Simulation summary

formula  case  theory  remark  result
amorphous Ga-Zn-O with Ga:Zn = 5:1  O atom (neighbours Ga at 1.89 Å (which has 3 O), Ga at 1.98 Å (5 O), Ga at 2.06 Å (5 O); 3.02 Å from the defect) at an O vacancy (charge 0; the missing O was bonded to 3 Ga and 1 Zn; nearest metals Ga at 1.4 Å, Ga at 1.8 Å, Zn at 2.6 Å, Ga at 2.8 Å and Ga at 3.5 Å), spectrum broadened by 1 eV, photon energies calibrated using the experimental ZnO peak  r2SCAN with a full core hole  not checked against measurements; a learned potential made the glass; includes a lasting rearrangement of the glass  peak cross-section of the O K-edge absorption (1st of 3 peaks) 0.92 Mb; peak cross-section of the O K-edge absorption (2nd of 3 peaks) 1.05 Mb; peak cross-section of the O K-edge absorption (3rd of 3 peaks) 0.37 Mb
Ga<sub>2</sub>O<sub>3</sub> (amorphous)  O atom (neighbours Ga at 1.82 Å (which has 4 O), Ga at 1.89 Å (4 O), Ga at 1.93 Å (4 O)), defect-free, melt-quenched sample 5, broadened by 1 eV, energy scale aligned to the experimental peak of ZnO  LAK with a full core hole on r2SCAN geometries  not checked against measurements; a learned potential made the glass  peak cross-section of the O K-edge absorption (1st of 2 peaks) 1.05 Mb; peak cross-section of the O K-edge absorption (2nd of 2 peaks) 1.17 Mb
non-crystalline In–Ga–Zn oxide with [In]:[Ga]:[Zn] = 1:4:1  O atom (neighbours Ga at 1.90 Å (which has 4 O), Ga at 1.93 Å (4 O), Ga at 1.94 Å (5 O)), defect-free, melt-quenched sample 7, broadened by 1 eV, energy scale aligned to the experimental peak of ZnO  r2SCAN with a full core hole  not checked against measurements; a learned potential made the glass  peak cross-section of the O K-edge absorption (1st of 3 peaks) 1.32 Mb; peak cross-section of the O K-edge absorption (2nd of 3 peaks) 0.99 Mb; peak cross-section of the O K-edge absorption (3rd of 3 peaks) 0.56 Mb
amorphous Ga-Zn-O with Ga:Zn = 1:2  O atom (of a hydroxyl; neighbours Ga at 1.91 Å (which has 4 O), Zn at 2.02 Å (4 O); H at 0.984 Å; 0.98 Å from the defect) at interstitial H (charge +1; as a hydroxyl; nearest metals Ga at 2.5 Å, Zn at 2.5 Å, Zn at 2.8 Å, Ga at 3.0 Å and Zn at 3.3 Å), spectrum broadened by 1 eV, photon energies calibrated using the experimental ZnO peak  LAK with a full core hole on r2SCAN geometries  not checked against measurements; a learned potential made the glass; includes a lasting rearrangement of the glass  peak cross-section of the O K-edge absorption (1st of 3 peaks) 1.18 Mb; peak cross-section of the O K-edge absorption (2nd of 3 peaks) 1.56 Mb; peak cross-section of the O K-edge absorption (3rd of 3 peaks) 0.40 Mb
non-crystalline In–Ga–Zn oxide with [In]:[Ga]:[Zn] = 2:1:1  O atom (neighbours Ga at 1.97 Å (which has 4 O), Ga at 1.99 Å (4 O), Zn at 2.11 Å (4 O), In at 2.30 Å (6 O); 2.21 Å from the defect) at an O vacancy (charge +2; the missing O was bonded to 1 In, 1 Ga and 1 Zn; nearest metals Ga at 2.1 Å, Zn at 2.1 Å, In at 2.3 Å, In at 3.7 Å and In at 3.8 Å), spectrum broadened by 1 eV, photon energies calibrated using the experimental ZnO peak  r2SCAN with a full core hole  not checked against measurements; a learned potential made the glass  peak cross-section of the O K-edge absorption (1st of 2 peaks) 1.47 Mb; peak cross-section of the O K-edge absorption (2nd of 2 peaks) 0.48 Mb
amorphous Ga-Zn-O with Ga:Zn = 1:5  O atom (neighbours Zn at 1.93 Å (which has 3 O), Zn at 1.97 Å (4 O), Zn at 2.01 Å (4 O), Zn at 2.02 Å (4 O); 2.79 Å from the defect) at an O vacancy (charge 0; the missing O was bonded to 5 Zn; nearest metals Zn at 1.9 Å, Zn at 2.0 Å, Zn at 2.1 Å, Zn at 2.4 Å and Zn at 2.6 Å), spectrum broadened by 1 eV, photon energies calibrated using the experimental ZnO peak  LAK with a full core hole on r2SCAN geometries  not checked against measurements; a learned potential made the glass  peak cross-section of the O K-edge absorption (1st of 3 peaks) 1.02 Mb; peak cross-section of the O K-edge absorption (2nd of 3 peaks) 0.92 Mb; peak cross-section of the O K-edge absorption (3rd of 3 peaks) 0.46 Mb
amorphous In-Ga-Zn oxide (In:Ga:Zn = 3:1:2)  O atom (neighbours Zn at 1.96 Å (which has 5 O), In at 2.10 Å (6 O), In at 2.22 Å (6 O)), defect-free, quenched sample 6, 1 eV broadening, energy scale calibrated to ZnO's measured peak  LAK with a full core hole on r2SCAN geometries  not checked against measurements; a learned potential made the glass  peak cross-section of the O K-edge absorption (1st of 4 peaks) 0.82 Mb; peak cross-section of the O K-edge absorption (2nd of 4 peaks) 0.85 Mb; peak cross-section of the O K-edge absorption (3rd of 4 peaks) 0.56 Mb; peak cross-section of the O K-edge absorption (4th of 4 peaks) 0.69 Mb
amorphous In-Ga-O with In:Ga = 2:1  O atom (neighbours Ga at 1.93 Å (which has 5 O), In at 2.11 Å (6 O), In at 2.18 Å (5 O); 1.87 Å from the defect) at an O vacancy (charge +2; the missing O was bonded to 3 In and 1 Ga; nearest metals Ga at 2.1 Å, In at 2.2 Å, In at 2.6 Å, In at 2.6 Å and Ga at 3.3 Å), spectrum broadened by 1 eV, photon energies calibrated using the experimental ZnO peak  r2SCAN with a full core hole  not checked against measurements; a learned potential made the glass  peak cross-section of the O K-edge absorption (1st of 3 peaks) 1.08 Mb; peak cross-section of the O K-edge absorption (2nd of 3 peaks) 0.71 Mb; peak cross-section of the O K-edge absorption (3rd of 3 peaks) 0.42 Mb
amorphous In-Zn oxide (In:Zn = 1:1)  O atom (neighbours Zn at 1.89 Å (which has 4 O), Zn at 1.96 Å (4 O), In at 2.11 Å (5 O)), defect-free, quenched sample 7, 1 eV broadening, energy scale calibrated to ZnO's measured peak  r2SCAN with half a core hole  not checked against measurements; a learned potential made the glass  peak cross-section of the O K-edge absorption (1st of 2 peaks) 1.00 Mb; peak cross-section of the O K-edge absorption (2nd of 2 peaks) 0.52 Mb
amorphous In-Ga-O with In:Ga = 1:1  O atom (neighbours Ga at 1.87 Å (which has 4 O), In at 2.00 Å (4 O), In at 2.25 Å (5 O); 2.16 Å from the defect) at an O vacancy (charge +2; the missing O was bonded to 3 In and 1 Ga; nearest metals In at 2.3 Å, Ga at 2.4 Å, In at 2.6 Å, In at 2.8 Å and In at 3.8 Å), spectrum broadened by 1 eV, photon energies calibrated using the experimental ZnO peak  r2SCAN with half a core hole  not checked against measurements; a learned potential made the glass  peak cross-section of the O K-edge absorption (1st of 4 peaks) 0.86 Mb; peak cross-section of the O K-edge absorption (2nd of 4 peaks) 1.02 Mb; peak cross-section of the O K-edge absorption (3rd of 4 peaks) 0.79 Mb; peak cross-section of the O K-edge absorption (4th of 4 peaks) 0.44 Mb
amorphous InGaZnO4 of low density (4.75 g/cm³)  O atom (neighbours Ga at 1.84 Å (which has 4 O), Zn at 1.94 Å (4 O), In at 2.12 Å (5 O)), defect-free, quenched sample 8, 1 eV broadening, energy scale calibrated to ZnO's measured peak  r2SCAN with half a core hole  not checked against measurements; a learned potential made the glass  peak cross-section of the O K-edge absorption (1st of 2 peaks) 0.70 Mb; peak cross-section of the O K-edge absorption (2nd of 2 peaks) 1.15 Mb
amorphous In-Ga-Zn oxide (In:Ga:Zn = 2:3:1)  O atom (neighbours Ga at 2.04 Å (which has 5 O), In at 2.13 Å (5 O), Ga at 2.17 Å (5 O), In at 2.18 Å (5 O)), defect-free, quenched sample 6, rearranged to a lower form, 1 eV broadening, energy scale calibrated to ZnO's measured peak  r2SCAN with half a core hole  not checked against measurements; a learned potential made the glass  peak cross-section of the O K-edge absorption (1st of 2 peaks) 1.09 Mb; peak cross-section of the O K-edge absorption (2nd of 2 peaks) 0.86 Mb
amorphous In-Ga-Zn oxide (In:Ga:Zn = 3:2:1)  O atom (neighbours Ga at 1.83 Å (which has 4 O), Ga at 1.88 Å (4 O), Ga at 1.92 Å (5 O); 2.4 Å from the defect) at an O vacancy (charge 0; the missing O was bonded to 2 In and 2 Ga; nearest metals In at 1.9 Å, Ga at 2.2 Å, In at 2.3 Å, Ga at 2.4 Å and In at 2.9 Å), 1 eV broadening, energy scale calibrated to ZnO's measured peak  r2SCAN with a full core hole  not checked against measurements; a learned potential made the glass  peak cross-section of the O K-edge absorption (1st of 3 peaks) 1.03 Mb; peak cross-section of the O K-edge absorption (2nd of 3 peaks) 1.18 Mb; peak cross-section of the O K-edge absorption (3rd of 3 peaks) 0.51 Mb
amorphous In-Ga-Zn oxide (In:Ga:Zn = 10:1:1)  O atom (neighbours In at 2.12 Å (which has 6 O), In at 2.15 Å (6 O), In at 2.15 Å (6 O), In at 2.49 Å (6 O)), defect-free, quenched sample 6, 1 eV broadening, energy scale calibrated to ZnO's measured peak  LAK with a full core hole on r2SCAN geometries  not checked against measurements; a learned potential made the glass  peak cross-section of the O K-edge absorption (1st of 2 peaks) 0.80 Mb; peak cross-section of the O K-edge absorption (2nd of 2 peaks) 0.79 Mb
amorphous Ga-Zn-O with Ga:Zn = 2:1  O atom (neighbours Ga at 1.81 Å (which has 4 O), Ga at 1.84 Å (5 O), Zn at 2.06 Å (4 O)), defect-free, melt-quenched sample 8, broadened by 1 eV, energy scale aligned to the experimental peak of ZnO  r2SCAN with a full core hole  not checked against measurements; a learned potential made the glass  peak cross-section of the O K-edge absorption (1st of 2 peaks) 1.13 Mb; peak cross-section of the O K-edge absorption (2nd of 2 peaks) 1.15 Mb
non-crystalline In–Ga–Zn oxide with [In]:[Ga]:[Zn] = 4:2:3  O atom (neighbours Zn at 1.94 Å (which has 4 O), Zn at 2.06 Å (4 O), In at 2.15 Å (5 O), In at 2.21 Å (5 O)), defect-free, melt-quenched sample 5, broadened by 1 eV, energy scale aligned to the experimental peak of ZnO  r2SCAN with half a core hole  not checked against measurements; a learned potential made the glass  peak cross-section of the O K-edge absorption (1st of 4 peaks) 0.76 Mb; peak cross-section of the O K-edge absorption (2nd of 4 peaks) 1.01 Mb; peak cross-section of the O K-edge absorption (3rd of 4 peaks) 1.02 Mb; peak cross-section of the O K-edge absorption (4th of 4 peaks) 0.55 Mb